{"compound": "tetragonal ZrSiO4", "space_group": "I41/amd, no. 141", "system": "Al_Si-V_O associate, most stable configuration of each charge state", "method": "DD-r²SCAN", "remark": "not checked against measurements", "(1+/0) donor level above the valence band [eV]": 4.54, "rate of change with pressure of E_T − E_V for the (+1/0) level [meV/GPa]": -10, "shift per unit pressure of the (+1/0) trap depth measured from the conduction band edge, E_C − E_T [meV/GPa]": 37}
{"compound": "tetragonal BaTiO3", "space_group": "P4mm", "system": "interstitial Pd", "method": "HSE06 hybrid DFT", "remark": "the perfect host is probably unstable at 0 K; a lower state may be missing; less sure for a partly filled d or f shell; a charge may not be stable; the host's gap is unsure; this method missed its lab check", "(3+/2+) triple donor level above the valence band [eV]": 0.11, "(3+/2+) triple donor level below the conduction band [eV]": 3.23}
{"compound": "2H-MoSe2", "system": "Ce_Mo defect", "method": "G₀W₀@r²SCAN + r²SCAN+rVV10 relaxation energies", "remark": "less sure for a partly filled d or f shell; not converged with the cell's size; not checked against measurements", "(1-/2-) double acceptor level above the valence band [eV]": 0.70}
{"compound": "zinc-blende GaSb", "space_group": "F-43m, no. 216", "system": "Ir_Ga defect", "method": "DD-RSH-CAM", "remark": "an unsure finite-size correction; spin-orbit coupling matters here, and is left out; less sure for a partly filled d or f shell; a charge may not be stable", "(1+/0) donor level above the valence band [eV]": 0.08, "(1+/0) donor level below the conduction band [eV]": 0.93, "(1-/2-) double acceptor level above the valence band [eV]": 0.95, "(1-/2-) double acceptor level below the conduction band [eV]": 0.06}
{"compound": "alpha-Al2O3", "system": "Ge_Al-V_Al associate, most stable configuration of each charge state", "method": "r2SCAN meta-GGA", "remark": "the spin is unsure; not checked against measurements", "(0/1-) acceptor level above the valence band [eV]": 0.72, "rate of change with pressure of E_T − E_V for the (0/-1) level [meV/GPa]": 2, "shift per unit pressure of the (0/-1) trap depth measured from the conduction band edge, E_C − E_T [meV/GPa]": 48}
{"compound": "ferroelectric LiNbO3", "space_group": "R3c, no. 161", "system": "Re_Li defect", "method": "r²SCAN with HSE06 band edges", "remark": "spin-orbit coupling matters here, and is left out; less sure for a partly filled d or f shell; an unsure finite-size correction; the host's gap is unsure", "(6+/5+) transition level above the valence band [eV]": 2.04, "(6+/5+) transition level below the conduction band [eV]": 2.99}
{"compound": "2H-MoTe2", "system": "Cu_Mo defect", "method": "r²SCAN+rVV10 with HSE06 band edges", "remark": "less sure for a partly filled d or f shell; this method missed its lab check", "(1+/0) donor level above the valence band [eV]": 0.37, "(1+/0) donor level below the conduction band [eV]": 0.82}
{"compound": "tetragonal ordered Mg0.5Zn0.5Se", "space_group": "P-4m2, no. 115", "system": "Sb_Zn defect, ordered phase of the alloy", "method": "r²SCAN+rVV10 with HSE06 band edges", "remark": "the host's gap may be too narrow", "(2+/1+) double donor level above the valence band [eV]": 0.42, "(2+/1+) double donor level below the conduction band [eV]": 2.52, "(1+/0) donor level above the valence band [eV]": 2.00, "(1+/0) donor level below the conduction band [eV]": 0.94, "(0/1-) acceptor level above the valence band [eV]": 2.57, "(0/1-) acceptor level below the conduction band [eV]": 0.38}
{"compound": "Sn atom adsorbed on the surface of a freestanding 1T-PtSe2 monolayer", "method": "r²SCAN+rVV10 with spin–orbit coupling", "remark": "such values missed their lab check", "(2+/1+) double donor level above the valence band [eV]": -0.32, "(2+/1+) double donor level below the conduction band [eV]": 1.72, "ε(+2/+1) vs. vacuum [eV]": -6.08, "(1+/0) donor level above the valence band [eV]": 0.26, "(1+/0) donor level below the conduction band [eV]": 1.14, "ε(+1/0) vs. vacuum [eV]": -5.49}
{"compound": "4H-SiC", "space_group": "P63mc", "system": "B on C's site next to vanadium (V, which isn't a vacancy) on Si's site, in its lowest form at each charge", "method": "DD-r²SCAN", "remark": "not checked against measurements", "(0/1-) acceptor level above the valence band [eV]": 2.22, "rate of change with pressure of E_T − E_V for the (0/-1) level [meV/GPa]": 15, "shift per unit pressure of the (0/-1) trap depth measured from the conduction band edge, E_C − E_T [meV/GPa]": -12}
{"compound": "stibnite Sb2S3", "space_group": "Pnma", "system": "vanadium (V, which isn't a vacancy) on Sb's site, on the 4c site with 5 S neighbours at a mean 2.70 Å", "method": "r²SCAN+rVV10 with HSE06 band edges", "remark": "less sure for a partly filled d or f shell; this method missed its lab check", "(2+/1+) double donor level above the valence band [eV]": 0.48, "(2+/1+) double donor level below the conduction band [eV]": 1.35, "(1+/0) donor level above the valence band [eV]": 0.75, "(1+/0) donor level below the conduction band [eV]": 1.07, "(0/1-) acceptor level above the valence band [eV]": 1.09, "(0/1-) acceptor level below the conduction band [eV]": 0.74}
{"compound": "rhombohedral GeTe", "system": "Au_i defect", "method": "r²SCAN+rVV10 with HSE06 band edges", "remark": "a lower state may be missing; spin-orbit coupling matters here, and is left out; less sure for a partly filled d or f shell; this method missed its lab check", "(1+/1-) transition level above the valence band [eV]": 0.52, "(1+/1-) transition level below the conduction band [eV]": 0.20}